Calculated properties

| Crystal | Symmetry | System | Method | Remark | Result |
|---|---|---|---|---|---|
| (33-1)-oriented monoclinic MgZn2Te3 surface | Cc | - | DFT-r2SCAN | - | E_surf 0.3 J/m² |
| tetragonal MnNi12Ga2Sb | I4/mmm | - | DFT-r2SCAN | - | rigidity modulus 89 GPa; Young's modulus of elasticity 232 GPa |
| hexagonal Ta4AuC3 | P6_3/mmc | - | DFT-r2SCAN | - | magnetization M 0.0 Bohr magnetons per atom |
| tetragonal CsSc4Ir12Zn2Sn2 | P4/mmm | - | DFT-r2SCAN | - | magnetization M 0.0 Bohr magnetons per atom |
| (100)-oriented orthorhombic NaCaCuSi surface | Pmn2_1 | - | DFT-r2SCAN | - | ionization potential 2.3 eV |
| hexagonal Ta4BeB7 | P6_3/mmc | - | DFT-r2SCAN | - | ρ 12.07 g/cc; E_compound − E_competing phases 31 meV/atom; atomisation energy per atom 7.29 eV per atom; density of states at the Fermi level 0.23 per eV per atom |
| tetragonal In5Ga2AlAs8 | P-4 | - | DFT-HSE06 | - | formation enthalpy -0.4 eV per atom |
| rhombohedral CsGd3Cu2O6 | R-3m | - | r²SCAN+U+rVV10 | - | magnetization M 0.0 Bohr magnetons per atom |
| orthorhombic Li11Zr24N36H | Pmm2 | non-spin-polarized | DFT-r2SCAN | - | V/N 12 Å^3/atom |
| tetragonal ZrNi4Si2 | P4_2/mnm | - | DFT-r2SCAN | - | formation enthalpy -0.7 eV per atom |
| tetragonal Tl4TiO4 | I-4 | - | r²SCAN+rVV10 | - | hydrogenic acceptor level depth EA − EV 63.0 meV; effective acceptor Bohr radius aA 6.1 Å; shallow-donor binding energy in the hydrogenic effective-mass approximation 22.8 meV; orbit radius of a donor electron in the hydrogenic model 16.6 Å; effective static dielectric constant seen by a point charge 19.0 |
| (0001)-oriented rhombohedral CuSc3SiS7 surface | R-3 | - | DFT-r2SCAN | - | E_surf 0.2 J/m² |
| orthorhombic LiMgAlP2 | Pna2_1 | - | DFT-HSE06 | - | calculated direct band gap 2.69 eV |
| hexagonal ScNbCoAl3 | P6_3mc | - | DFT-r2SCAN | - | maximum atomic magnetic moment μ_max 1.20 μB; net magnetization 0.36 T; absolute spin polarisation at the Fermi level 18 %; FM stabilisation energy against the most favourable competing order 24 meV per magnetic atom |
| tetragonal Zn3BeAl8O16 | P-4m2 | - | DFT-r2SCAN | - | ρ 4.41 g/cc; E_compound − E_competing phases 25 meV/atom; atomisation energy per atom 5.90 eV per atom |
| ZnBeO2 | Pmc21 | - | DFT-r2SCAN | - | electronic part of the relative permittivity at the r²SCAN level 3.53 |
| rhombohedral Na2SbAsO6 | R3 | - | G0W0 with spin-orbit coupling | - | calculated E_gap 5.9 eV |
| Ca12TcIr11 | P-31m | - | DFT-r2SCAN | - | rigidity modulus 35 GPa; Young's modulus of elasticity 92 GPa |
| tetragonal KBa3Hf2TaO10 | P4/mmm | - | DFT-HSE06 | - | calculated direct band gap 2.30 eV |
| TaW4 | I4/m | - | DFT-r2SCAN | - | ρ 18.74 g/cc; E_compound − E_competing phases 3 meV/atom; atomisation energy per atom 8.05 eV per atom; density of states at the Fermi level 0.35 per eV per atom |
| CoS | R3m | - | DFT-r2SCAN | - | rigidity modulus 81 GPa; Young's modulus of elasticity 202 GPa |
| Mg3Co2Ga7 | C2/c | (11-1) surface, no spin | DFT-r2SCAN | - | E_surf 1.0 J/m² |
| LiBrF4 | I-4 | - | DFT-r2SCAN | - | V/N 15 Å^3/atom |
| trigonal Cs2Li5Sb2 | P-3m1 | - | r²SCAN+rVV10 | with most of the surface rearranged | average surface energy of the equilibrium crystal shape 0.23 J/m²; percentage area of the main crystallographic form in the equilibrium habit 40 %; Wulff shape flatness 1.44; elongation of the equilibrium crystal habit 1; Wadell sphericity of the Wulff polyhedron 0.86; E_form (5 nm NP) -0.519 eV per atom |
| hexagonal Na2Sr3LaCuZn4Si5 | P6_3mc | - | r²SCAN+rVV10 | - | formation enthalpy -0.4 eV per atom |
| rhombohedral Sr4CrO6 | R-3c | - | DFT-r2SCAN | the magnetic order is undecided | maximum atomic magnetic moment μ_max 1.68 μB; net magnetization 0.15 T; FM stabilisation energy against the most favourable competing order 0.6 meV per magnetic atom |
| Nb6RhIn | Pm-3 | - | DFT-r2SCAN | - | ρ 9.03 g/cc; E_compound − E_competing phases 30 meV/atom; atomisation energy per atom 5.95 eV per atom; density of states at the Fermi level 1.12 per eV per atom |
| monoclinic Al32AsP31 | Pm | - | DFT-HSE06 | - | calculated E_gap 1.9 eV |
| La4LuON4 | C2/m | - | r²SCAN+rVV10 | - | B0 138 GPa |
| (001)-oriented tetragonal BaNi2Ge2 surface | I4/mmm | non-spin-polarized | r²SCAN+rVV10 | - | E_surf 1.0 J/m² |
| tetragonal LaAl3Te6 | P4/ncc | - | r²SCAN+rVV10 | - | formation enthalpy -0.9 eV per atom |
| NaIn3Se3 | Pnnm | (010) surface | r²SCAN+rVV10 | may be polar | E_surf 0.6 J/m² |